{"compound": "*C2H5 + *O → *C2H4 + *OH on Ru(10-11)", "method": "RPBE//rev-vdW-DF2", "remark": "not checked against measurements", "energy change of the surface reaction, each species adsorbed on its own [eV]": 0.29}
{"compound": "the reaction W((CH3)3CN)2(N(CH3)2)2* → W((CH3)3CN)2(CH3NCH2)(N(CH3)2)* + H* on W(110)", "method": "rev-vdW-DF2", "remark": "this method puts whole depositions too far uphill", "energy change of the surface reaction, each species adsorbed on its own [eV]": -1.07}